With PBE, we obtain for TaSiC2 in P3m1, no. 156 a volumetric mass density of 7.776 g/cm3, an average distance from each atom to its closest neighbor of 1.973 Å, a cell length a of 3.238 Å, a unit-cell parameter c of 10.96 Å and an average of the 4 shortest interatomic distances from the Ta site of 2.077 Å. With rev-vdW-DF2, we obtain for MoSeTe in P3m1 (+1.5% biaxial strain in the (0001) plane) (remark: doubtful: the gap is so narrow that the bands may be crossed or inverted) a calculated lowest direct bandgap of 0.211 eV. With PBEsol, we obtain for niobium phosphide (NbP) in I41md, no. 109 (+0.75% biaxial strain parallel to (001)) a perpendicular strain ε_⊥ along the (001) normal of -0.766 %. Calculations on ordered Cd0.75Zn0.25Se in Pc, no. 7 with PBEsol yield a V/N of 27 Å³ per atom. With PBE+U, we obtain for Sr3Ni2Sn4O14 in C2, no. 5 a formation enthalpy of -2.1 eV atom⁻¹. Calculations on Cr3Si in Pm-3n (+2% biaxial strain in the (110) plane, other dimensions held) with r2SCAN yield an average distance from each atom to its closest neighbor of 2.326 Å, a minimum first-shell distance around Cr of 2.259 Å and a d_max from Cr to its first coordination shell of 2.792 Å. Calculations on AlB2P3 in P-6m2, no. 187 with PBE+D3(BJ) yield a V/N of 15 Å³ per atom. With r2SCAN, we obtain for ordered Ge0.125Si0.875C in P3m1, no. 156 a static dielectric constant ε_0 of 10. Calculations on VTiCN in Cm with r2SCAN yield a volumetric mass density of 5.579 g/cm3, an average distance from each atom to its closest neighbor of 2.084 Å, a cell length a of 5.140 Å, a lattice parameter b of 2.968 Å, a unit-cell parameter c of 5.165 Å and a lattice angle β of the conventional cell of 109.4 deg. With r²SCAN0, we obtain for gamma-germanium nitride (-1.5% biaxial strain parallel to (001)) a calculated band gap of 4.4 eV. Calculations on Sb2S2Te in I4/mmm, no. 139 (pressurized to 1.5 GPa) with TPSS (remark: doubtful) yield a density of states within about 0.2 eV of the Fermi energy of 0.124 states/eV per atom. Calculations on LaPtInSi2 in Pmm2, no. 25 ([100] axis strained uniaxially by +1%) with PET-OMat-S (machine-learned potential) yield a V/N of 21 Å³ per atom. Calculations on ordered Ga0.5Al0.5N in R3m, no. 160 (+3% biaxial strain parallel to (11-20)) with PBEsol yield a cell length a of 3.199 Å, a unit-cell parameter c of 15.83 Å, a volumetric mass density of 4.529 g/cm3, an average distance from each atom to its closest neighbor of 1.932 Å, a minimum first-shell distance around N of 1.922 Å and a d_max from N to its first coordination shell of 2.003 Å. Calculations on In7AlP7As in Pm, no. 6 (+1.5% biaxial strain in (001), no Poisson relaxation) with PBEsol yield an electron band mass of 0.04 m₀. With PBE, we obtain for Dy2Co2Cd in Pbam, no. 55 a cell length a of 7.102 Å, a lattice parameter b of 7.135 Å and a unit-cell parameter c of 3.909 Å. With LDA, we obtain for MnRh in Pm-3m a density of states within about 0.2 eV of the Fermi energy of 0.838 states/eV per atom, a mean Fermi velocity ⟨v_F⟩ of 3.873 10⁵ m/s, a spin polarisation of the electronic states near the Fermi level of 73.83 % and a largest atomic spin magnetic moment of 3.354 Bohr magnetons. Experiment gives MnRh (tetragonal CuAu (L1_0) type, P4/mmm) an ordered moment of 2.3 μB (for Mn, 77 K, neutron diffraction).